We ran r2SCAN+rVV10 on Sn2AcKO6 (space group I-42m) and found that its crystallographic density Dx is 7.41 g/cc, its energy above the convex hull of competing phases is -15 meV/atom and its E_coh per atom is 5.32 eV atom⁻¹. When Co4ScSi2 (space group P42/mnm) is calculated with r2SCAN meta-GGA, the crystallographic density Dx is 6.35 g/cc, the energy above the convex hull of competing phases is 60 meV/atom, the E_coh per atom is 5.06 eV atom⁻¹ and the electronic DOS g(EF) is 0.66 per eV per atom.